bond scission of adsorbed SiH2I that gives SiH2* and I* on molybdenum (321) by harmonic transition-state theory on rev-vdW-DF2 (remark: this method missed its lab check on barriers; the saddle is mainly another motion than the bond's breaking) -> log10 k_fwd (s⁻¹) at 200 °C 11.0, log10 k_fwd (s⁻¹) at 300 °C 11.2, log10 k_fwd (s⁻¹) at 400 °C 11.4, log10 of the backward rate constant in site⁻¹ s⁻¹ at 300 °C and unit coverages -7.0
In-Ga-Zn oxide (amorphous, 5:1:6 metal atomic ratio), O atom (bonded to 1 In and 3 Zn; 3.64 Å from the defect) at interstitial H (charge +1; as a hydroxyl; nearest metals Zn at 2.6 Å, Zn at 2.6 Å, In at 2.6 Å, Zn at 2.8 Å and Zn at 2.8 Å) by LAK on r²SCAN geometries (remark: such values missed their lab check; a learned potential made the glass; includes a lasting rearrangement of the glass) -> ¹⁷O NMR quadrupolar coupling parameter C_Q -2.39 MHz
Ru(CO)2* on Ru(0001) by RPBE//rev-vdW-DF2 (remark: the same calculation in rev-vdW-DF2 missed its lab check) -> E_form using solid Ru and CH4, H2O and H2 gases as references 3.82 eV
SnNi3 [Pmmn, orthorhombic], (110) top surface, current along [001], single crystal, fully diffuse surfaces, setting with a < b by r²SCAN + a Boltzmann size-effect model (remark: not checked against measurements; its bulk resistivity comes from a calculation that missed its lab check) -> electrical resistivity as a 5 nm thin film at 295 K 18.2 μΩ-cm, electrical resistivity as a 10 nm thin film at 295 K 12.8 μΩ-cm, electrical resistivity as a 20 nm thin film at 295 K 10.0 μΩ-cm
B4 ZnO, Ga at the Zn position paired with Li at the Zn position (GaZn–LiZn), charge state 0 by r2SCAN meta-GGA (remark: such values missed their lab check) -> O 1s XPS binding energy shift from the pristine host (initial-state approximation, one atom 1.1 Å away from the defect center) 0.02 eV, O 1s XPS binding energy shift from the pristine host (initial-state approximation, one atom 2.1 Å away from the defect center) -0.65 eV, mean initial-state O 1s binding energy shift of 2 atoms at 2.5 Å from the defect centre, relative to the pristine crystal 0.56 eV, mean initial-state O 1s binding energy shift of 2 atoms at 3.1 Å from the defect centre, relative to the pristine crystal -0.74 eV, O 1s XPS binding energy shift from the pristine host (initial-state approximation, one atom 3.3 Å away from the defect center) 0.57 eV
CaNi2Si [P63/mmc] by RPBE (remark: not checked against measurements) -> electron-phonon interaction constant lambda 0.340, transport electron-phonon coupling constant λ_tr along a 0.337, transport electron-phonon coupling constant λ_tr along c 0.312, ω_log 18.1 meV
the gas-phase dissociative ionization e⁻ + HfF2(NH2) → HfF(NH2) + F⁺ + 2 e⁻ by r²SCAN-D4//ωB97X-D3(BJ) (remark: not checked against measurements; the spin-orbit correction may lower a closed shell slightly too much) -> thermochemical reaction threshold ΔE(0 K) 24.55 eV
bare C54-TiSi2(001), reaction Mo(cht)(CO)3 → C10H7MoO3* + H* (by C-H scission; Mo(cht)(CO)3 = tricarbonyl(cycloheptatriene)molybdenum), 1.57 nm² cell, gas at 10 Pa by transition-state theory on r²SCAN+rVV10 (remark: this method missed its lab check on sticking probabilities; a lower path may exist; a lower, reacted state exists; other bonds change too; the slab has a lower form) -> log10 k_r (reverse reaction, k_r in s⁻¹) at 250 °C 9.6, log10 of the reaction probability at 250 °C 0.0
Si(110) covered by a monolayer of hydrogen (one atom bound to each uppermost Si), SiCl4 adsorbed, in-plane cell area 1.25 nm², pressure of the gas 10 Pa by transition-state theory on ωB97M-V//r²SCAN+rVV10 (remark: not checked against measurements) -> log10(θ) at adsorption-desorption equilibrium for the intact molecule, 250 °C, reactions ignored -8.9
dangling bond on a germanium atom with two Ge and one O nearest neighbors, in the vicinity of the HfO2/Ge(001) interface, interface 2 (lower Ge(001) face in contact with HfO2), 0.3 Å into the Ge by HSE06 hybrid DFT (remark: one site in one model; one charge is only metastable; this method failed its lab check on Si and SiC) -> optical (vertical) transition level ε_opt(+1→0) above the valence band edge of Ge 0.21 eV, Franck-Condon shift in the final state of the +1 → 0 charge transition 0.47 eV, configuration coordinate displacement ΔQ for the +1/0 transition 5.3 amu^½ Å
t-Hf0.5Zr0.5O2:Sc (P42/nmc) with 12.5% Sc on the cation sublattice and 3.12% charge-compensating V_O on the O sublattice, fully relaxed, single Hf14Zr14Sc4O62 SQS by HSE06 hybrid DFT (remark: the same calculation in r2SCAN+rVV10 missed its lab check) -> direction-averaged clamped-strain static permittivity 47.8, minimum principal value of the static relative permittivity tensor at fixed strain 20.2, intermediate principal static dielectric constant at constant strain 50.7, maximum principal static dielectric constant, strain-clamped 72.6
W_4/θ-TaN(0001) with 1 ML NH occupying the next N sites, lowest-energy non-flat-lying structure by DFT (PBEsol) (remark: an idealized termination) -> d_min(W-W) in the cluster 2.44 Å, distance to the nearest surface N atom 2.04 Å, Bader net charge on the supported cluster (positive = electron-deficient) 2.40 e, cluster net spin magnetic moment from Hirshfeld analysis 0.0 Bohr magnetons, E_adh, frozen free-cluster reference (positive = bound) 8.87 eV
β-Si3N4, Ta at the Si position (TaSi), minimum-energy configuration at every charge state by HSE06 hybrid DFT (remark: not checked against measurements) -> ΔE_f (q = +1, E_F = E_VBM) at a hydrostatic volume change ΔV/V_0 = -1.5% 223 meV, ΔE_f (q = +1, E_F = E_VBM) at a hydrostatic volume change ΔV/V_0 = +1.5% -218 meV, change in defect formation energy at -2% biaxial strain in the (001) plane for charge state +1, with the Fermi level at the VBM 348 meV, change in defect formation energy at +2% biaxial strain in the (001) plane for charge state +1, with the Fermi level at the VBM -399 meV, strain-induced shift in formation energy for the lowest-energy defect orientation, uniaxial stress along [100], -1% strain, q = +1, E_F = E_VBM 20 meV, strain-induced shift in formation energy for the lowest-energy defect orientation, uniaxial stress along [100], +1% strain, q = +1, E_F = E_VBM -98 meV
gas-phase dissociative electron attachment e⁻ + ZnEt(SH) → Zn(SH) + C2H5⁻ by B2GP-PLYP-D3(BJ)//ωB97X-D3(BJ) (remark: not checked against measurements) -> thermochemical reaction threshold ΔE(0 K) 3.16 eV
gaseous ScCl2⁻, singlet, anion of: scandium dichloride by PBE0-D3(BJ)//ωB97X-D3(BJ) -> electronic energy difference (triplet minus singlet) 0.14 eV
interstitial H near the Al2O3/GaN(0001) interface, 5.1 Å into GaN from interface 2, N face (000-1) of GaN against Al2O3, bonded to 1 N at charge +1 and to 3 Ga at charge -1 by HSE06 hybrid DFT (remark: one site in one model; one charge is only metastable; this method missed its lab check) -> +1/0 trap level above the GaN valence band edge 3.79 eV, trap depth below the GaN conduction band edge, +1/0 transition -0.58 eV, E_t − E_v (+1/0), a-Al2O3 5.28 eV, energy from the +1/0 transition level up to the amorphous Al2O3 CBM 0.16 eV
InGaZnO4 (amorphous, low density, 5.53 g/cm³), Zn atom (bonded to 3 O; to 4 O without the defect; 2.97 Å from the defect) at an O vacancy holding one H (charge -1; as H on metal; the missing O was bonded to 1 In, 1 Ga and 1 Zn; nearest metals Zn at 1.8 Å, In at 2.4 Å, Ga at 2.8 Å, In at 2.9 Å and Zn at 3.0 Å) by HSE06 on r²SCAN geometries (remark: such values missed their lab check; a learned potential made the glass; metals trap two of the electrons, and in HSE06 such forms are almost never as stable as charge +1; includes a lasting rearrangement of the glass) -> zinc-67 quadrupolar coupling C_Q -11.0 MHz
3C-SiC (F-43m) with Te on 0.926% of the Si sites (4.5×10²⁰ cm⁻³), periodic array of neutral dopants, at the undoped r2SCAN lattice, no spin-orbit coupling by LAK on r²SCAN geometries (remark: the same calculation in HSE06 missed its lab check) -> optical effective mass of the undoped host in the rigid-band approximation at the same electron concentration 0.358 m0, unscreened plasma frequency ħω_p (rigid-band model of the undoped host, same electron density) 1.86 eV
amorphous In-Ga-Zn oxide (In:Ga:Zn = 1:1:4), interstitial H (charge 0; as H on metal; nearest metals Zn at 1.7 Å, Zn at 1.8 Å, Ga at 3.1 Å, Ga at 3.2 Å and Zn at 3.7 Å) by LAK on r²SCAN geometries (remark: not checked against measurements; a learned potential made the glass; the structure isn't a minimum in HSE06; this form is never the stable one in HSE06) -> standard deviation of the full EPR spectrum due to In, Ga and H hyperfine splittings 11.4 mT, overall ESR hyperfine broadening from In, Ga and H nuclei (standard deviation σ, single dominant nucleus excluded) 3.1 mT, spin-density participation ratio normalised to a cell of about 160 atoms 0.049
gaseous SI⁺, cation of: sulfur monoiodide by ωB97M-V//ωB97X-D3(BJ) -> spin multiplicity of the ground state 3
In-Ga-Zn oxide (amorphous, 2:3:1 metal atomic ratio), O atom (neighbours Ga at 1.85 Å (which has 5 O), Zn at 2.11 Å (4 O), In at 2.14 Å (4 O), Zn at 2.16 Å (4 O); 3.32 Å from the defect) at an O vacancy (charge +1; the missing O was bonded to 1 In, 1 Ga and 1 Zn; nearest metals In at 1.9 Å, Zn at 2.3 Å, Ga at 2.6 Å, In at 3.0 Å and In at 3.2 Å) by r2SCAN meta-GGA (remark: a learned potential made the glass; this form is never the stable one in HSE06) -> s-orbital spin population in the atom's PAW sphere 0.004 electrons, p spin population ρ_p inside the atom's PAW sphere 0.046 electrons
an isolated pair of neutral Mg and V atoms, lowest electronic state found, the interaction energy over the bare nuclei's repulsion by scalar-relativistic r²SCAN (remark: not checked against measurements) -> screening function of the repulsive pair potential at 0.45 Å 0.0930, screening function of the repulsive pair potential at 0.5 Å 0.0755, screening function of the repulsive pair potential at 0.6 Å 0.0523, screening function of the repulsive pair potential at 0.7 Å 0.0387
elementary step Al(N(CH3)2)2Cl* → Al(N(CH3)2)2* + Cl* over the Al–Rh-terminated (110) surface of RhAl by harmonic transition-state theory on RPBE//rev-vdW-DF2 -> log10 k_fwd (s⁻¹) at 200 °C 9.9, log10 k_fwd (s⁻¹) at 300 °C 10.6, log10 k_fwd (s⁻¹) at 400 °C 11.1, log10 of the backward rate constant in site⁻¹ s⁻¹ at 300 °C and unit coverages 11.9, base-10 logarithm of the reactive sticking coefficient at 300 °C -0.3
the reaction CH2CHCCH* → CH2CHCC* + H* on Si-terminated PtSi(011) (axes b < a < c) by optB88-vdW//rev-vdW-DF2 (remark: the same calculation in rev-vdW-DF2 missed its lab check) -> activation barrier relative to the adsorbed reactant 2.06 eV, transition-state energy relative to the gas-phase reactant -0.78 eV
amorphous Hf2Si2O5N2, reaction Si-N + HF → Si-F + H-N of one molecule with one Si-N bond, at one 1.78 Å bond picked for a low transition state and for a low product, with the attacked Si bonded to 3 O and 1 N, and the leaving N to 3 Si at angles of 116° and 120° to the bond by PBE0-D3(BJ) on r²SCAN+rVV10 geometries (remark: a learned potential made the glass) -> theoretical band gap at Γ of the host cell before the molecule is added 4.96 eV
MoO2Cl2 adsorbed on Mo/Si-terminated tetragonal MoSi2(110) by detailed balance with unit sticking on rev-vdW-DF2 (remark: this method missed its lab check on binding energies) -> log10(k_d/s⁻¹) for desorption at 200 °C -20.1, log10(k_d/s⁻¹) for desorption at 300 °C -13.4, log10(k_d/s⁻¹) for desorption at 400 °C -8.7
aluminum vacancy at the aluminum/scandium-terminated (211) face of Al3Sc in the L12 structure, ideal bulk truncation, energetically most favorable termination by r2SCAN meta-GGA (remark: not checked against measurements; a lower path may exist; uses lower magnetic states in which it wasn't relaxed) -> jump attempt frequency across [01-1] in Vineyard's harmonic transition state theory 210 THz, imaginary frequency at the top of the migration barrier across [01-1], given as a positive number 2.0 THz
gaseous IrCp(NCMe), name: (acetonitrile)(cyclopentadienyl)iridium by ωB97X-D3(BJ) -> min. Ir-C distance (centre to ligand) 2.177 Å, longest center-to-ligand Ir–C distance 2.283 Å, d(Ir–N) 1.976 Å, cyclopentadienyl–iridium–nitrogen angle 147 deg
N dangling bond (backed by three Ga) near the interface of Al2SiO5 on GaN(0001), 1.1 Å into the GaN from interface 2, the N face, (000-1), of GaN against Al2SiO5, total charge 0, reaction: among the atoms of N• + H2, a step that breaks N-H and forms N-H by r2SCAN meta-GGA (remark: one path at one site in one model; a more direct path may be much lower; not checked against measurements) -> activation barrier in the forward direction 0.62 eV, reverse reaction barrier 0.62 eV
4H-SiC, Ag at the Si position (AgSi), at the h site of Si, total magnetic moment 2 μ_B for q = +1 and 3 μ_B for q = 0 by DD-r²SCAN (remark: such barriers missed their lab check, and real ones can be far lower) -> classical barrier to hole trapping by the defect in charge state 0, from configuration-coordinate curves 0.06 eV, activation barrier for capture of a hole at charge 0, Marcus model 0.05 eV
Os3MgB4 [Cmcm, orthorhombic], r2SCAN-relaxed structure, a < c < b by LAK -> Fermi velocity averaged over the Fermi surface 4.50 ×10⁵ m/s
Mg + Ca system (two neutral atoms in free space), energetically lowest electronic state obtained by scalar-relativistic r²SCAN -> HOMO level at 0.125 Å separation -3.39 eV, HOMO level at 0.15 Å separation -3.30 eV, HOMO level at 0.2 Å separation -2.15 eV, HOMO level at 0.25 Å separation -4.65 eV, HOMO level at 0.3 Å separation -5.80 eV, HOMO level at 0.35 Å separation -5.94 eV